Calculated properties

La₃ZnGa₂ (space group P4/mmm); DFT-r2SCAN; Ga 4s orbital occupancy per atom: 1.2; Ga 4s-band center vs. EF (occupied states): -5.82 eV; Ga 4p orbital occupancy per atom: 1.9; Ga 4p-band center vs. EF (occupied states): -1.33 eV
C₁₀H₁₂AgF₄N₂NbO₃ (space group Cmme); r²SCAN+rVV10; Ag 4d orbital occupancy per atom: 9.8; Ag 4d-band center vs. VBM (occupied states): -1.97 eV; Nb 4d orbital occupancy per atom: 2.3; Nb 4d-band center vs. VBM (occupied states): -5.89 eV; C 2p orbital occupancy per atom: 2.7; C 2p-band center vs. VBM (occupied states): -5.49 eV
TmRh3B2 (space group P6/mmm); DFT-r2SCAN; Tm 5d orbital occupancy per atom: 2.0; Tm 5d-band center vs. EF (occupied states): -3.01 eV; Rh 4d orbital occupancy per atom: 8.2; Rh 4d-band center vs. EF (occupied states): -3.37 eV; B 2p orbital occupancy per atom: 2.4; B 2p-band center vs. EF (occupied states): -4.43 eV
Cs3Pa2Se5F2 (space group I4/mmm); r²SCAN+rVV10; Cs 5p orbital occupancy per atom: 6.0; Cs 5p-band center vs. EF (occupied states): -9.30 eV; Pa 6d orbital occupancy per atom: 2.0; Pa 6d-band center vs. EF (occupied states): -3.73 eV; Pa 5f orbital occupancy per atom: 1.7; Pa 5f-band center vs. EF (occupied states): -1.83 eV